Crystal & Case & Method & Remark & H binding energy relative to interstitial H 5.0 Å into a-SiO$_{2}$, positive if bound, E$_{F}$ at midgap of a-InGaZnO$_{4}$ [eV] \\
\hline
defect complex of an oxygen vacancy and an added hydrogen atom near the a-SiO$_{2}$/a-InGaZnO$_{4}$ heterointerface (model 2) & 0.4 Å into the amorphous SiO2 from interface 1 & HSE06 hybrid DFT & one site in one model; includes a wider rearrangement of the stack; the passivant doesn't stay bonded at the defect; binding against interstitial H probably comes from the glass's unlike sites, not an attraction; an unsure charge correction; its depth differs with its charge; not checked against measurements & 1.69 \\